Calculations on a shorted capacitor of wurtzite GaN (0001) between Zr(0001) electrodes (8 cation planes thick, hcp Zr strained to fit the film, single domain, planes counted from the interface that the polarization points away from) with r2SCAN+rVV10 (remark: not checked against measurements; an electrode reconstructed; an interface reacted) yield a local density of states at the Fermi energy in cation plane 1 of 0.12 per eV per cation, a local density of states at the Fermi energy in cation plane 2 of 0.010 per eV per cation, a local density of states at the Fermi energy in cation plane 3 of 0.0012 per eV per cation, a local density of states at the Fermi energy in cation plane 4 of 0.00054 per eV per cation, a local density of states at the Fermi energy in cation plane 5 of 0.0014 per eV per cation and a local density of states at the Fermi energy in cation plane 6 of 0.0089 per eV per cation.
With r2SCAN+rVV10//rev-vdW-DF2, we obtain for the reaction Ru(chd)(CO)3* + O* → Ru(cyclo[CH2CHCHCHCHCH])(CO)3* + OH* on Ru(10-15) (chd: 1,3-cyclohexadiene) (remark: the same calculation in rev-vdW-DF2 missed its lab check; the barrier may be far too high, as the path may not begin at the reactant's lowest pose) a transition-state energy relative to the separately adsorbed reactants of 1.52 eV.
Calculations on the reaction Si-C + H2 → Si-H + H-C of one molecule with one Si-C bond in hydrogenated amorphous silicon carbide (SiC:H) with 42% H (modelled as Si40C44H60) (at one 2.1 Å bond picked for a low product, with the attacked Si bonded to 4 C, and the leaving C to 4 Si at angles of 98°, 109° and 128° to the bond, before the molecule comes) with r2SCAN+rVV10 (remark: the glass is a bond-switching model) yield a Bader effective charge of the Si being attacked of 2.52 e and a net Bader charge on the departing C of -2.63 e.
Calculations on an O atom (bonded to 1 In, 1 Ga and 1 Zn; 3.40 Å from the defect) at an O vacancy (charge 0; the missing O was bonded to 1 Ga and 2 Zn; nearest metals Ga at 1.4 Å, Zn at 1.8 Å, Zn at 1.9 Å, Ga at 2.9 Å and Ga at 3.0 Å) in amorphous InGaZnO4 (cooled at 3 K/ps) with LAK on r2SCAN geometries (remark: such values missed their lab check; a learned potential made the glass) yield a ¹⁷O C_Q of -4.46 MHz.
With r2SCAN+rVV10, we obtain for the reaction [C6H5N]H* + Mo(NMe2)4 → [C6H5N]Mo(NMe2)3* + HNMe2 (Mo(NMe2)4 = tetrakis(dimethylamido)molybdenum) at a full inhibitor layer of aniline (bound by aniline → C6H6N* + ½ H2; 2.0 per nm²) on clean (110) surface of tungsten (1.48 nm² surface unit cell) a shorter of the two H-N distances involved in the reaction at the transition state of 1.19 Å, a longer of the two reacting H-N distances at the TS of 1.48 Å, a shorter of the two Mo-N distances involved in the reaction at the transition state of 2.11 Å and a longer of the two reacting Mo-N distances at the TS of 2.31 Å.
With rev-vdW-DF2//r2SCAN+rVV10, we obtain for the etch step *TiBr2 + *Br → TiBr3(g) (the Ti is an adatom, and takes Br from the terrace) on Ti(0001) with a terrace Br coverage of 0.8 nm⁻² (surface unit cell of 1.19 nm²) (remark: not checked against measurements; its electronic state is in doubt; other bonds change too; r2SCAN+rVV10's magnetism here may be an artefact) a reaction energy with the adsorbed products as the final state of 0.21 eV.
With PBEsol on HSE06 geometries, we obtain for interstitial H next to interstitial H in HfZrO4 (Pc) (polar orthorhombic phase, Hf and Zr in alternate (001) planes, charge -1, spin 1/2, about C1 symmetry, nucleus: Zr with 1 H at 2.10 Å and 7 O at 2.10 to 2.37 Å, with the most spin) (remark: hardly checked against measurements for such a metal; this charge is never the stable one; much of the isotropic part may be the PAW potential's error; the isotropic part is numerically unsure by about 3 MHz; the orbital term is left out, and may be large; the isotropic part lacks core polarization) an isotropic ⁹¹Zr HFCC of 20.1 MHz.
Calculations on gaseous VMe (name: methylvanadium) with B2GP-PLYP-D3(BJ)//ωB97X-D3(BJ) (remark: not checked against measurements) yield a vertical IP of 6.71 eV, a vertical EA of 0.58 eV, an adiabatic EA of 0.61 eV and an anion vertical electron detachment energy (VEDE) of 0.62 eV.
With transition-state theory on ωB97M-V//r2SCAN+rVV10, we obtain for the reaction Ru(dmbd)(CO)3 → Ru(dmbd)(CO)2* + CO (Ru(dmbd)(CO)3 = tricarbonyl(2,3-dimethylbutadiene)ruthenium) on β-Si$_3$N$_4$(0001) with 6.0 × 10¹⁴ cm⁻² OH and 6.0 × 10¹⁴ cm⁻² NH (1.50 nm² supercell, gas pressure 10 Pa) (remark: r2SCAN+rVV10 missed its lab check on sticking probabilities; the slab has a lower form; with estimated vibrations) an E$_a$(from adsorbed state, 250 °C) in the Arrhenius rate law of 1.44 eV, a log k (base 10, k in s⁻¹) for the surface reaction from the adsorbed state at 250 °C of -0.4, a log k$_b$ (base 10, backward reaction, s⁻¹) at 250 °C of 8.9 and a log10 of the reactive uptake coefficient at 250 °C of -13.0.
With rev-vdW-DF2, we obtain for the Langmuir–Hinshelwood step CH* + O* → C* + OH* on Mo(111) (remark: this method missed its lab check) a transition-state energy relative to the separately adsorbed reactants of 0.87 eV.
Calculations on tellurium-doped ZrO$_2$, antipolar orthorhombic phase (Pbca), dopant concentration 12.5% of cation sites (σ = 0, single SQS configuration, Zr$_{28}$Te$_4$O$_{64}$) with PBEsol (remark: not checked against measurements) yield a minimum pseudocubic lattice parameter of 5.061 Å, an intermediate axis length of the pseudocubic unit cell of 5.105 Å and a length of the longest pseudocubic cell edge of 5.281 Å.
Calculations on gaseous SbS2 (name: antimony disulfide) with binary-encounter-Bethe (BEB) theory on Hartree-Fock orbitals with an ωB97M-V threshold (remark: not checked against measurements; its ionization threshold is unsure) yield a Maxwell-averaged electron ionisation rate coefficient ⟨σv⟩ at T$_e$ = 2 eV of 5.8e-16 m³/s, a Maxwell-averaged electron ionisation rate coefficient ⟨σv⟩ at T$_e$ = 3 eV of 4.2e-15 m³/s, a Maxwell-averaged electron ionisation rate coefficient ⟨σv⟩ at T$_e$ = 5 eV of 2.3e-14 m³/s and a Maxwell-averaged electron ionisation rate coefficient ⟨σv⟩ at T$_e$ = 10 eV of 1e-13 m³/s.
Calculations on gaseous SiFCl2I⁻ (doublet, anion of: dichlorofluoroiodosilane) with ωB97X-D3(BJ) yield a Si Hirshfeld charge of 0.18 e, a F Hirshfeld charge of -0.24 e, a least positive chlorine partial atomic charge (Hirshfeld) of -0.30 e, a maximum Hirshfeld partial charge among the Cl atoms of -0.23 e, an I Hirshfeld charge of -0.41 e and a Hirshfeld spin density on Si of 0.45.
With ωB97M-V/SMD//B3LYP-D4, we obtain for the aqueous cleavage of the Si-C bond of Si(OH)3-CH2SiH3 (a cluster model of SiC or SiCO) by F⁻ with NH4⁺ (associative mechanism, 3 additional explicit waters, preformed etchant complex at 1 mol/L) (remark: this method missed its lab check) a gas-phase electronic energy term in the Gibbs free energy barrier ΔG‡ at 25 °C of 25.7 kJ mol⁻¹, a contribution of implicit solvation to the free energy of activation at 25 °C of 49.5 kJ mol⁻¹, a zero-point energy contribution to the Gibbs free energy of activation at 25 °C of 5.6 kJ mol⁻¹, a ΔH‡_thermal (25 °C, excl. ZPE) of -1.8 kJ mol⁻¹ and a −TΔS‡ at 25 °C of 58.0 kJ mol⁻¹.
Calculations on a free-standing [110] nanowire (d = 0.74 nm) of platinum (Fm$\bar{3}$m) (8-atom repeat unit, axial transport at 300 K) with r2SCAN on rescaled PBEsol geometries (remark: not checked against measurements; functionals differ widely on its moments; another spin state competes) yield a ballistic conductance for a Fermi level shift of -0.2 eV of 6.53 G₀, a ballistic conductance for a Fermi level shift of -0.1 eV of 6.85 G₀, a ballistic conductance for a Fermi level shift of +0.1 eV of 7.84 G₀ and a ballistic conductance for a Fermi level shift of +0.2 eV of 7.25 G₀.
With TASK, we obtain for oxygen-vacancy–chlorine complex near the interface of an amorphous Al$_2$O$_3$ film on amorphous InGaZnO$_4$ (6.4 Å from interface 1 on the amorphous InGaZnO$_4$ side) (remark: one site in one model; the glass itself may hold the carrier; includes a wider rearrangement of the stack; the same calculation in HSE06 missed its lab check) a (+3/+1) charge transition level above the VBM of amorphous InGaZnO$_4$ of 0.07 eV.
Calculations on Ni solute in titanium nitride (Fm$\bar{3}$m) (chemical potentials bounded by the elemental phases or spontaneous vacancy formation, competing compounds not considered) with r2SCAN (remark: this method missed its lab check) yield an equilibrium activation energy Q for diffusion via N vacancies in the Ti-rich limit, measured from its lowest-energy site of 2.79 eV and an equilibrium E$_a$ for N-vacancy-assisted diffusion from the ground-state site, N-rich of 8.70 eV.
Calculations on a shorted metal-ferroelectric-metal structure of Pca2_1 Hf$_{0.5}$Zr$_{0.5}$O$_2$(001) with O-terminated RuO$_2$(100) as top and bottom electrodes (8 cation planes thick, ordered alloy, rutile RuO2 strained to fit the film, abrupt single-domain model, polarization counted from cubic fluorite) with r2SCAN+rVV10 (remark: not checked against measurements; sensitive to spin; the film became distorted at an interface) yield an electric displacement field (D) at the film midplane of 30.6 μC/cm².
Calculations on the gas-phase reaction AlH2F → AlH + HF with rev-vdW-DF2//PBE0-D3(BJ) (remark: the same calculation in ωB97M-V missed its lab check on main-group barriers) yield an enthalpy barrier at 298 K for one step of 295.5 kJ mol⁻¹.
Calculations on cleavage of hydrogen from surface-bound CH$_3$, with CH$_2$ and H both staying adsorbed, on NiSi$_2$(111) terminated by silicon with rev-vdW-DF2 (remark: this method missed its lab check) yield an activation barrier relative to the adsorbed reactant of 1.88 eV.
With HSE06 + Boltzmann transport with a constant mean free path, we obtain for B2 Cr1 Ta2 (P4/mbm) (structure optimized with r2SCAN) (remark: the same calculation in r2SCAN missed its lab check; a component's sign depends on the scattering that is assumed) a low-field Hall coefficient R$_0$ for H ∥ a at T = 295 K of -5.16 ×10⁻¹⁰ m³/C, an ordinary part of the weak-field Hall coefficient at 295 K for H//c (R$_H$ < 0 if electron-like) of -7.82 ×10⁻¹⁰ m³/C and a direction-averaged ordinary low-field Hall coefficient R$_H$ at 295 K (negative for electrons) of -6.05 ×10⁻¹⁰ m³/C.
Calculations on aluminum at a Σ3 (112)[1$\bar{1}$0] symmetrical tilt grain boundary in face-centered cubic rhodium (substitutional at Rh site, 1.41 solute atoms/nm²) with r2SCAN + Landauer transport (remark: this method missed its lab check on pure metals' clean boundaries; may not be converged) yield a segregation-induced change in GB specific resistance of 0.064 fΩ m², a specific resistance of 0.431 fΩ m², an average electron reflection coefficient of 49.9 % and a Landauer conductance per unit area of 1.158 ×10¹⁵ S/m².
Calculations on gaseous PCl2(SH) (name: dichloro(sulfanyl)phosphine) with ωB97X-D3(BJ) yield a shortest centre–ligand P–Cl bond distance of 2.044 Å, a maximum centre-to-ligand P–Cl distance of 2.054 Å, an internuclear separation R(P–S) of 2.095 Å, a θ(Cl–P–Cl) of 100 deg, a Cl-P-S bond angle (min.) of 97 deg and a max. bond angle Cl-P-S of 103 deg.
Calculations on a vanadium-for-Ga substitution in gallium arsenide (at the chemical-potential limit giving the lowest formation energy, Δμ(V) = -1.33 eV, Δμ(Ga) = -0.9 eV (elemental references)) with r2SCAN with HSE06 band edges (remark: not checked against measurements) yield a formation energy E$_f$ of the defect with charge 0 for a Fermi level at the top of the valence band of 1.19 eV, a formation energy E$_f$ of the defect with charge -1 for a Fermi level at the top of the valence band of 2.52 eV and an energy of defect formation with the Fermi level at the gap centre of 1.19 eV.